Computed values

We ran r²SCAN on NiFe7B4 [Cmm2] and found that its density of states within about 0.4 eV of the Fermi level is 0.488 states/eV per atom, its spin polarisation near the Fermi level is -40.98 % and its largest spin moment on one atom is 2.434 μB.
We ran LDA on Zr3W3Al2C4 [P-3m1] and found that its density of states within about 0.4 eV of the Fermi level is 0.390 states/eV per atom.